{"compound": "hydroxylated monoclinic HfO2(-111), with 2.3 terminal OH and 2.3 bridging OH per nm²", "system": "band of the O-H stretch of OH bonded to Hf (one mode per cell) at the reacting site after the step Mo(CO)6 → Mo(CO)5* + CO, 1.3 nm² cell", "method": "rev-vdW-DF2", "remark": "such values missed their lab check in r2SCAN+rVV10; the product may have lower forms", "band position (harmonic approximation) [cm-1]": 3676}
{"compound": "2H-S2W", "system": "H–C defect pair (H_i–C_S), 2H polytype, at the measured lattice, charge -1, C3v symmetry, local vibrational mode: the highest of 4, mainly a stretch of C-H", "method": "DFT (PBEsol)", "harmonic wavenumber ν̃ [cm-1]": 3006}
{"compound": "(110)-oriented germanium with hydrogen surface termination outside the reaction site", "system": "band of the bend of GeH bonded to two Ge (the lower in wavenumber of 2 such; one mode per cell) at the reacting site after the step GeH3* → GeH* + H2(g) (at two bonded surface atoms (Ge-GeH3 and Ge-H)), slab model with a cell area of 1.4 nm²", "method": "r2SCAN+rVV10", "remark": "the product may have lower forms", "band position (harmonic approximation) [cm-1]": 430, "vibrational wavenumber in the harmonic approximation with hydrogen exchanged for deuterium [cm-1]": 307}
{"compound": "diamond cubic Si", "space_group": "Fd-3m", "system": "O–C defect pair (O_i–C_i), charge +1, Cs symmetry, local vibrational mode: the 3rd highest of 4", "method": "RPBE at r2SCAN's lattice", "harmonic mode frequency ω (64-site supercell, Brillouin zone sampled at one point) [cm-1]": 709}
{"compound": "a-SiO2 terminated by OH at an areal density of 4.1 nm⁻²", "system": "band of the bend of CH bonded to two C (the 3rd highest in wavenumber of 6 such; 2 modes per cell) at the reacting site after the step O-H* + SiPh(OMe)3 → O-SiPh(OMe)2* + MeOH, slab model with a cell area of 1.5 nm²", "method": "rev-vdW-DF2", "remark": "such values missed their lab check in r2SCAN+rVV10; one small patch, and a learned potential made the glass; the product may have lower forms", "intensity-weighted centroid of the harmonic frequencies [cm-1]": 1161}
{"compound": "hydroxylated α-Al2O3(0001) surface with 5.1 terminal and 5.1 bridging OH groups per nm²", "system": "band of the antisymmetric Al-O stretch of OH bonded to three Al (mixed with the skeletal bend at OH bonded to three Al; bend of OH bonded to Al; 7 modes per cell), slab model with a cell area of 1.4 nm²", "method": "r2SCAN+rVV10", "remark": "such values missed their lab check in r2SCAN+rVV10", "intensity-weighted centroid of the harmonic frequencies [cm-1]": 630, "vibrational wavenumber in the harmonic approximation with hydrogen exchanged for deuterium [cm-1]": 625}
{"compound": "beta-N4Si3", "space_group": "P63/m", "system": "P–P defect pair (P_Si–P_Si), charge -2, C1 symmetry, local vibrational mode: the 2nd highest of 4 found about its light atoms, mostly of atoms other than the defect's P, in a phonon gap", "method": "RPBE at r2SCAN's lattice", "remark": "its lab check passed, but had no case like this; further local modes may be missing", "harmonic wavenumber ν̃ [cm-1]": 820}
{"compound": "hydroxylated w-ZnO(0001) with a bridging OH density of 5.6 nm⁻²", "system": "band of the bend of OH bonded to three Zn (the higher in wavenumber of 2 such; 9 modes per cell), slab model with a cell area of 1.1 nm²", "method": "DFT (PBEsol)", "remark": "such values missed their lab check in r2SCAN+rVV10; the slab has an unscreened polarization field", "intensity-weighted centroid of the harmonic frequencies [cm-1]": 585}
{"compound": "BN", "space_group": "F-43m", "system": "interstitial H, charge -1, C3v symmetry, local vibrational mode: the 2nd highest of 2, a bend or wag of H across its bond to B, 2-fold degenerate", "method": "HSE06 at r2SCAN's lattice", "harmonic wavenumber ν̃ [cm-1]": 1954}
{"compound": "NH2/H-terminated AlN(10-10) (one NH2 on each surface Al, one H on each surface N)", "system": "band of the antisymmetric N-H stretch of weakly hydrogen-bonded NH2 bonded to Al and Hf (one mode per cell) at the reacting site after the step N-H* + Hf(NMe2)4 → N-Hf(NMe2)3* + HNMe2, slab model with a cell area of 0.9 nm²", "method": "rev-vdW-DF2", "remark": "the product may have lower forms", "band position (harmonic approximation) [cm-1]": 3321}
{"compound": "zinc-blende Si0.5Ge0.5", "system": "N dopant on a Si site (N_Si), an ordered alloy, charge +1, Td symmetry, local vibrational mode: the only one, 3-fold degenerate", "method": "DFT (r2SCAN)", "harmonic wavenumber ν̃ [cm-1]": 424, "harmonic mode frequency ω (64-site supercell, Brillouin zone sampled at one point) [cm-1]": 421}
{"compound": "gaseous Si(OH)⁺", "system": "singlet, cation of: hydroxosilicon", "method": "ωB97X-D3(BJ)", "harmonic frequency 1 of 4 (lowest to highest) [cm-1]": 388, "harmonic frequency 2 of 4 (lowest to highest) [cm-1]": 393, "harmonic frequency 3 of 4 (lowest to highest) [cm-1]": 1145, "harmonic frequency 4 of 4 (lowest to highest) [cm-1]": 3851}
{"compound": "4H-SiC", "space_group": "P63mc", "system": "C on Si's site next to interstitial H, 4H polytype, charge 0, Cs symmetry, local vibrational mode: the highest of 5, mainly a stretch of C-H", "method": "HSE06 at r2SCAN's lattice", "remark": "rough, as the stretch pulls hard on its neighbours", "harmonic wavenumber ν̃ [cm-1]": 2892}
{"compound": "zinc-blende InP", "space_group": "F-43m", "system": "Be on In's site next to interstitial H, charge 0, C3v symmetry, local vibrational mode: the 6th highest of 7 found about its light atoms, 2-fold degenerate, in a phonon gap", "method": "DFT (r2SCAN)", "remark": "its lab check passed, but had no case like this; further local modes may be missing", "harmonic wavenumber ν̃ [cm-1]": 230}